Calculated properties

| Formula | Space group | Method | Enthalpy of formation [eV atom⁻¹] | measured |
|---|---|---|---|---|
| ReRh | Pmma | r2SCAN | -0.18 | - |
| Zn2PCl | I-42d | HSE06 | -0.65 | - |
| VRh4Cu3 | C2/m | r2SCAN | -0.14 | - |
| Ta4Os4Ir4Zn3Al | P-43m | r2SCAN | -0.49 | - |
| La23PdO24(O2)12 | Pm | r2SCAN | -3.00 | - |
| IrAu15Al32 | Im-3m | r2SCAN | -0.51 | - |
| YTaC2 | Pnma | r2SCAN | -0.60 | - |
| Mg6ZnIn5 | P2/m | r2SCAN | -0.11 | - |
| Tl3Hg2Nb3O14 | R-3m | r2SCAN | -1.72 | - |
| Ag5Cd3Al4 | P-6m2 | PBEsol | -0.07 | - |
| Ac2GaAlO6 | P4/mmm | r2SCAN | -3.28 | - |
| rutile HfO2 | - | r2SCAN+rVV10 | -3.81 | HfO2 (phase not stated): formation enthalpy = -1113 kJ/mol (298 K) |
| Sc2Nb2AlC2Cl | P63/mmc | PBEsol | -0.92 | - |
| CaThPa2O8 | P4/mmm | r2SCAN | -3.96 | - |
| Li2Pt2In | R-3m | r2SCAN+rVV10 | -0.56 | - |
| Co5Ge | P-3m1 | r2SCAN | 0.00 | - |
| LuCuO3 | Pnma | r2SCAN+U | -2.25 | - |
| aragonite-type SmBO3 | - | HSE06 | -3.18 | - |
| MgZnO2 | P4/nmm | r2SCAN | -2.25 | - |
| SnS2 | Imma | r2SCAN+rVV10 | -0.34 | SnS2 (hexagonal, P-3m1): formation enthalpy = -153.6 kJ/mol (298.15 K) |
| Sc2Hf4TiTaN10 | Cm | r2SCAN | -1.81 | - |
| Ni6PtGe | Fm-3m | r2SCAN | -0.15 | - |
| Ba4PdPt3Si4 | P1 | r2SCAN | -0.94 | - |
| InNb6Te3Se5 | P-6 | r2SCAN | -0.78 | - |
| Sr2GeVO6 | I4/mmm | r2SCAN+U | -2.74 | - |
| VWGaB2 | Pmmn | r2SCAN | -0.45 | - |
| Zn2TeO5 | Cmcm | HSE06 | -1.24 | - |
| (NO)2(S2O7) | C2/c | r2SCAN+rVV10 | -0.81 | (NO)2(S2O7) (phase not stated): formation enthalpy = -253 kcal/mol (298 K) |
| Ba4LaBiSe4 | I4/m | r2SCAN | -2.12 | - |
| YHO | Pnma | r2SCAN | -2.50 | - |
| Ta2O5 | Pmmn | HSE06 | -2.94 | Ta2O5 (phase not stated): formation enthalpy = -2090 kJ/mol (298 K) |
| Cu2NiSi | P4/nmm | r2SCAN | -0.19 | - |